DFT results

aqueous species WO₂(C₂H₃O₂)(OH)₃²⁻, distorted octahedral, singlet, ligand bound by 1 carboxyl O; ligand, in any protonation state: acetate | B3LYP-D4/C-PCM with no outer waters | W-O(carboxy) bond length 2.335 Å | shortest bond length from W to oxo 1.751 Å | longest bond length from W to oxo 1.772 Å | smallest W–O bond length to a hydroxido ligand 1.958 Å | longest W–OH bond length 2.059 Å